Calculated properties

Q: What does MACE-MPA-0 (machine-learned potential) give for B2PN (P-4m2) (remark: doubtful: it relaxed to a cell whose proportions differ from the given one's by over 8%)?
A: The C44 is 133.7 GPa.

Task: estimate the MACE-MPA-0 (machine-learned potential) result for ordered TiSi$_{0.5}$Ge$_{1.5}$ (#21).
Answer: V/N 15.6 A^3/atom